DFT results

Compound & Space group & Case & Theory & Remark & Energy of formation [eV/atom] & experimental value \\
\hline
Mo3WPt6Au6 & I4mm & - & r²SCAN & doubtful: it includes the strain energy of another functional's geometry & 0.22 & - \\
BiSb3O2S4 & - & sheet & SevenNet-l3i5 (machine-learned potential) & - & -0.58 & - \\
Cd$_4$SO$_3$ & No. 215 & - & PBE+D3(BJ) & - & -0.93 & - \\
CdCl$_2$ & No. 166 & - & r2SCAN+D4 & - & -1.39 & formation enthalpy = -391.5 kJ/mol (C19, 298.15 K) \\
InGa$_5$As$_6$ & No. 157 & - & SevenNet-l3i5 (machine-learned potential) & - & -0.32 & - \\
Pd$_4$Se & No. 114 & - & PET-MAD-S 1.6 (machine-learned potential) & - & -0.17 & - \\
Li$_2$FeNiO$_4$ & No. 119 & - & PW91 & doubtful: it includes the strain energy of another functional's geometry & -1.47 & - \\
In$_3$AlSb$_4$ & No. 8 & - & LDA & doubtful: it includes the strain energy of another functional's geometry & -0.07 & - \\